| Compound | Space group | Method | Computed absorption onset relative to the band gap [eV] | E_onset (direct absorption, α = 10/μm) [eV] | α_dir(589 nm) [per μm] | Maximum theoretical PV efficiency for a 0.5-micrometer-thick absorber (direct absorption only) [%] |
|---|---|---|---|---|---|---|
| Cs3Y3ZrSe8 | R-3m | r2SCAN+rVV10 shifted to the HSE06 gap | 0.28 | 3.05 | 0.00 | 12.1 |
| BiHgTeI | P3m1 | r2SCAN+rVV10 shifted to the HSE06 gap | 0.20 | 2.21 | 5.5 | 25.2 |